[r2SCAN+rVV10] Rh3Bi2 (space group C2/m): calculated density = 11.93 g/cm^3, energy above the lowest-energy combination of other phases = 461 meV per atom, cohesive energy per atom = 4.17 eV/atom, DOS at the Fermi level = 0.80 per eV per atom
[optB86b-vdW] Sb₁₅IF₄₈ (space group Cm), no spin: calculated density = 4.67 g/cm^3
[r2SCAN+D4] CdNH₃F₂ (space group R3m): calculated density = 4.10 g/cm^3, energy above the lowest-energy combination of other phases = 62 meV per atom
[r2SCAN+rVV10] Zn₇Hg₇GdLiSe₈S₈ (space group Cm): calculated density = 6.24 g/cm^3, energy above the lowest-energy combination of other phases = 123 meV per atom, cohesive energy per atom = 2.83 eV/atom
[r2SCAN+rVV10] Cu₂SrO₂ (space group I4₁/amd): calculated density = 5.71 g/cm^3, energy above the lowest-energy combination of other phases = 41 meV per atom, cohesive energy per atom = 4.73 eV/atom; vs lab value: density 5.54 g/cm³ (single crystal, X-ray density, X-ray diffraction)
[r2SCAN+rVV10] RhNaSeS (space group R3m): calculated density = 5.26 g/cm^3, energy above the lowest-energy combination of other phases = 21 meV per atom, cohesive energy per atom = 4.06 eV/atom
[r2SCAN meta-GGA] Zr₂Hf₃Mg₂O₁₂ (space group P1̄): calculated density = 7.23 g/cm^3, energy above the lowest-energy combination of other phases = 41 meV per atom, cohesive energy per atom = 7.14 eV/atom
[r2SCAN meta-GGA] Ca2HfO4 (space group Pbam): calculated density = 5.84 g/cm^3, energy above the lowest-energy combination of other phases = 3 meV per atom, cohesive energy per atom = 6.65 eV/atom
[r2SCAN+U] VF2 (space group I4/m): calculated density = 3.22 g/cm^3, energy above the lowest-energy combination of other phases = 64 meV per atom; vs lab value: VF2 (P42/mnm): density 3.96 g/cm³ (293 K)
[r2SCAN+rVV10] Pt4Te7 (space group P3m1): calculated density = 9.37 g/cm^3, energy above the lowest-energy combination of other phases = 122 meV per atom, cohesive energy per atom = 4.12 eV/atom, DOS at the Fermi level = 0.40 per eV per atom
[r2SCAN meta-GGA] MgIr2O6 (space group P42/mnm): calculated density = 8.84 g/cm^3, energy above the lowest-energy combination of other phases = -52 meV per atom, cohesive energy per atom = 5.02 eV/atom, DOS at the Fermi level = 0.22 per eV per atom
[r2SCAN meta-GGA] Ag₂Pt₄RuNi₂ (space group P3̄m1): calculated density = 15.33 g/cm^3, energy above the lowest-energy combination of other phases = 72 meV per atom, cohesive energy per atom = 4.92 eV/atom, DOS at the Fermi level = 0.80 per eV per atom